First-principles data

| compound | space group | system | measured | functional | remark | result |
|---|---|---|---|---|---|---|
| Mo2ReS8Zr | Pmm2 | - | - | BEEF-vdW | - | near-Fermi-level density of states (DOS, window half-width ≈ 0.4 eV) 0.443 states/eV per atom |
| SrMgAu2Ga2 | C2/m | - | - | PBEsol | - | atomic volume 21.1 Å3/atom |
| AgBS2 | P21 | - | - | LDA | - | hole effective mass (harmonic mean over directions) 1.269 m_e |
| SSbSc2 | Pnma | - | - | PET-MAD-S 1.6 (machine-learned potential) | - | lowest zone-center optical phonon frequency (negative if imaginary) 73.70 1/cm |
| YNb2Pd9 | P4/mmm | W substituting for Nb, 1 in 8 | - | rMS-RPBEl | doubtful: it includes the strain energy of another functional's geometry | energy of substitution 2.09 eV |
| Ge2SbSe3 | P-1 | - | - | vdW-DF | - | near-Fermi-level density of states (DOS, window half-width ≈ 0.4 eV) 0.231 states/eV per atom |
| Co4Hf8SbSn3 | Cm | - | - | HSE06 | doubtful: it includes the strain energy of another functional's geometry | mixing enthalpy with respect to P21/m Hf2CoSn and P21/m Hf2CoSb -0.088 meV atom⁻¹ |
| B2 RuV(1 1 0) surface | - | 16.8 Å thick | bulk RuV (CsCl type, Pm-3m): band gap 0 eV (a metal, no gap) | HSE06 | - | calculated energy band gap 0.00 eV |
| Cr3Ir | Pm-3n | - | - | PBEsol+DMFT | - | largest screened d-shell local moment in the paramagnetic phase 0.479 Bohr magnetons; max. instantaneous d moment 2.060 Bohr magnetons |
| Mg4NiO5 | C2/m | - | - | PBEsol+SOC | - | maximum atom-resolved spin moment 1.521 Bohr magnetons; largest orbital moment magnitude on any atom 0.132 Bohr magnetons |
| Ga4Sb2SnTe | I-42m | P-for-Te substitution, 1 out of 4 | - | PBEsol | - | energy of substitution 0.23 eV |
| Ca4InZn3(1 0 0) surface | I4/mmm | 13.0 Å thick | - | r2SCAN+D3(BJ)-ATM | - | surface energy 0.87 J/m^2 |
| Co10MoTa4W | Fmmm | - | - | r2SCAN | - | mean nearest-neighbour (NN) distance of molybdenum for a coordination number of 12 2.661 Å |
| Al3N2P | Cm | neutral P-site vacancy (site 1 of 2), 36-atom supercell, elemental reference states | - | LDA | - | ΔE_f 1.70 eV |
| BiSc5 | Cmmm | - | - | r2SCAN+SOC | doubtful: it includes the strain energy of another functional's geometry | formation energy from the elements -0.24 eV/atom |
| Cd3Hg4Te7 | Cm | Sb-for-Hg substitution (site 2 of 4), 1 out of 8 | - | r2SCAN | doubtful | energy of substitution 1.70 eV |
| HgO2Rb2(1 1 0) surface | I4/mmm | 11.6 Å thick | - | r2SCAN+D4 | - | calculated lowest direct band-gap energy E_dir 2.575 eV |
| CeScSi | I4/mmm | - | - | WC | - | magnetic moment 0.35 Bohr magnetons per atom |
| F4NaV(0 0 1) surface | P21/c | 7.3 Å thick | - | HISS | - | maximum atom-resolved spin moment 1.615 Bohr magnetons |
| BeH2(1 1 0) surface | I-42d | 5.6 Å thick | - | HSE06 | - | electron affinity 3.01 eV |
| zircon-type O4VY | - | Ir-for-Y substitution, 1 out of 6 | - | PBEsol | - | unit-cell edge length a 7.081 Å; c-axis length 6.191 Å; volumetric strain based on volume per atom -1.650 % |
| As2La(0 1 0) surface | P21/c | 6.8 Å thick | - | PBEsol | doubtful | work function φ 4.12 eV |
| Au2Cu4Pt3 | C2/m | neutral Pt-site vacancy (next to 3 Au, 6 Cu and 3 Pt), cell size N_atoms = 36 | - | PBEsol | - | near-Fermi-level density of states (DOS, window half-width ≈ 0.4 eV) 0.484 states/eV per atom |
| Cu7Pt4Rh | P-3m1 | Al-for-Pt substitution (site 2 of 2), dopant: Al, 6.25% | - | r2SCAN | - | unit-cell edge length a 2.683 Å; c-axis length 25.30 Å; average distance from the dopant site to its 12 nearest neighbors 2.656 Å; volumetric strain based on volume per atom -0.411 % |